Rh2 Sb1 Te2 in R3m, #160
functional: r2SCAN+rVV10
ρ_calc: 8.48 g cm⁻³
cohesive energy: 4.32 eV per atom
density of states at the Fermi energy: 0.44 per eV per atom

Ca1 O2 in P6₃/mmc, #194
functional: DFT (r2SCAN)
ρ_calc: 2.81 g cm⁻³
cohesive energy: 4.60 eV per atom
measured: Ca1 O2 (I4/mmm): density = 3.23 g/cm³

Ga5 Hf2 Zn1 in P4/mmm, #123
functional: DFT (PBE)
ρ_calc: 9.40 g cm⁻³
E_hull (compound itself excluded from the hull): 15 meV/atom
cohesive energy: 3.74 eV per atom
density of states at the Fermi energy: 0.30 per eV per atom

Pt2Mo-type MoNi₂
functional: DFT (r2SCAN)
ρ_calc: 9.83 g cm⁻³
cohesive energy: 5.02 eV per atom
density of states at the Fermi energy: 0.688 per eV per atom

Se2 Tl1 Y1 in P6₃/mmc, #194
functional: r2SCAN+rVV10
ρ_calc: 6.56 g cm⁻³
cohesive energy: 4.63 eV per atom
measured: Se2 Tl1 Y1 (monoclinic): density = 6.34 g/cm³ (X-ray)

Hg3 Na5 in P6₃/mcm, #193
functional: DFT (PBE)
ρ_calc: 5.11 g cm⁻³
E_hull (compound itself excluded from the hull): 7 meV/atom
cohesive energy: 0.95 eV per atom
density of states at the Fermi energy: 0.40 per eV per atom

F3 Mn1 in R3̄c, #167
functional: DFT (r2SCAN)
ρ_calc: 3.43 g cm⁻³
E_hull (compound itself excluded from the hull): -83 meV/atom
cohesive energy: 4.31 eV per atom
density of states at the Fermi energy: 0.06 per eV per atom
measured: F3 Mn1 (C2/c): cohesive energy = 4.12 eV per atom (heats of formation); F3 Mn1 (triclinic, distorted rhombohedral, P-1): density = 3.66 g/cm³ (powder, X-ray diffraction)

Cl6 K2 Th1 in I4/mmm, #139
functional: r2SCAN+rVV10
ρ_calc: 2.92 g cm⁻³
E_hull (compound itself excluded from the hull): -1 meV/atom
cohesive energy: 4.26 eV per atom

Ag1 Hg1 I1 S1 in Pna2₁, #33
functional: r2SCAN+rVV10
ρ_calc: 6.70 g cm⁻³
cohesive energy: 2.37 eV per atom
measured: Ag1 Hg1 I1 S1 (low-temperature orthorhombic): density = 6.68 g/cm³ (X-ray density)

Cl2 F2 Ru1 in Cmmm, #65
functional: r2SCAN+rVV10
ρ_calc: 4.01 g cm⁻³
E_hull (compound itself excluded from the hull): -43 meV/atom
cohesive energy: 3.63 eV per atom

ordered YSb₀.₅As₀.₅ in Fd3̄m, #227
functional: r2SCAN+rVV10
ρ_calc: 5.78 g cm⁻³
E_hull (compound itself excluded from the hull): 21 meV/atom
cohesive energy: 5.23 eV per atom
density of states at the Fermi energy: 0.10 per eV per atom

C2 Hf1 Ta1 in R3̄m, #166
functional: DFT (PBEsol)
ρ_calc: 13.82 g cm⁻³
density of states at the Fermi energy: 0.28 per eV per atom
measured: Ta0.5Hf0.5C (alloy, rock salt, Fm-3m): density = 13.6 g/cm³ (X-ray diffraction)

Pr1 Rb1 Te4 in P4/nbm, #125
functional: DFT (r2SCAN)
ρ_calc: 5.41 g cm⁻³

Ag1 Ba1 Si1 in Immm, #71
functional: DFT (r2SCAN)
ρ_calc: 5.39 g cm⁻³
E_hull (compound itself excluded from the hull): 68 meV/atom
cohesive energy: 3.57 eV per atom
density of states at the Fermi energy: 0.57 per eV per atom

Al2 As1 Bi1 O6 in P1̄, #2
functional: r2SCAN+rVV10
ρ_calc: 5.51 g cm⁻³
cohesive energy: 5.36 eV per atom

Ge2 N5 Zr2 in P3̄m1, #164
functional: DFT (r2SCAN)
ρ_calc: 6.01 g cm⁻³
E_hull (compound itself excluded from the hull): 107 meV/atom
density of states at the Fermi energy: 0.12 per eV per atom

I1 Lu3 O4 in Cmcm, #63
functional: DFT (r2SCAN)
ρ_calc: 8.88 g cm⁻³
E_hull (compound itself excluded from the hull): 34 meV/atom
cohesive energy: 6.67 eV per atom

W3Pt in P63/mmc
functional: DFT (r2SCAN)
ρ_calc: 19.71 g cm⁻³
cohesive energy: 7.31 eV per atom
density of states at the Fermi energy: 1.15 per eV per atom

Ba1 H7 K1 Ru1 in P4̄2₁m, #113
functional: DFT (r2SCAN)
ρ_calc: 3.34 g cm⁻³
E_hull (compound itself excluded from the hull): -22 meV/atom
cohesive energy: 3.00 eV per atom

Mn1 Nb1 O4 in P4̄2₁m, #113
functional: DFT (r2SCAN)
ρ_calc: 5.26 g cm⁻³
cohesive energy: 6.05 eV per atom
measured: Mn1 Nb1 O4 (rutile, P42/mnm): density = 5.02 g/cm³ (293 K, pycnometry)

Bi4 Cd1 La2 in P4̄m2, #115, ISPIN = 1
functional: DFT (r2SCAN)
ρ_calc: 8.87 g cm⁻³
cohesive energy: 3.34 eV per atom
density of states at the Fermi energy: 0.38 per eV per atom

ThCoGe in P4/nmm
functional: DFT (r2SCAN)
ρ_calc: 10.06 g cm⁻³
cohesive energy: 5.46 eV per atom
density of states at the Fermi energy: 0.393 per eV per atom

Cl3 K1 Ni1 in P6₃/mmc, #194
functional: r2SCAN+rVV10
ρ_calc: 2.94 g cm⁻³
E_hull (compound itself excluded from the hull): -12 meV/atom
cohesive energy: 3.56 eV per atom

H2 N3 Nb4 in P3̄m1, #164
functional: DFT (r2SCAN)
ρ_calc: 7.90 g cm⁻³
E_hull (compound itself excluded from the hull): 80 meV/atom
cohesive energy: 5.87 eV per atom
density of states at the Fermi energy: 0.34 per eV per atom